Formula & Space group & System & Theory & Remark & Result \\
\hline
alpha-quartz SiO2 & P3221 & Cr on Si's site, charge -1, spin 3/2, about C2 symmetry, nucleus: O with 2 Si at 1.61 to 1.62 Å, 3.76 Å from the atom with the most spin, mean of 2 alike & r2SCAN on HSE06 geometries & in a test radical the isotropic part was over 25% off the all-electron value & ¹⁷O A_iso -0.47 MHz; ¹⁷O dipolar hyperfine coupling T (A∥ = a_iso + 2T) -0.19 MHz \\
monoclinic HfO2 & - & point defect Fe_{Hf}, charge +1, spin 5/2, about C1 symmetry, nucleus: O with 3 Hf at 2.04 to 2.17 Å, 4.01 Å from the atom with the most spin & HSE06 hybrid DFT & - & ¹⁷O A_iso -1.95 MHz; ¹⁷O dipolar hyperfine coupling T (A∥ = a_iso + 2T) -1.68 MHz; e²qQ/h for ¹⁷O 1.30 MHz; quadrupolar asymmetry parameter ηQ 0.83; atomic spin population (Voronoi partitioning) 0.043 electrons; PAW-sphere s spin population of the atom 0.002 electrons \\
theta-Al2O3 & - & point defect N_{O}, charge 0, spin 1/2, on the O site with 3 Al at a mean 1.79 Å, about Cs symmetry, nucleus: O with 3 Al at 1.75 to 1.87 Å, 2.85 Å from the atom with the most spin, mean of 2 alike & DD-PBE0 on HSE06 geometries & - & ¹⁷O A_iso -2.36 MHz; ¹⁷O dipolar hyperfine coupling T (A∥ = a_iso + 2T) -2.16 MHz; e²qQ/h for ¹⁷O 2.96 MHz; atomic spin population (Voronoi partitioning) 0.010 electrons \\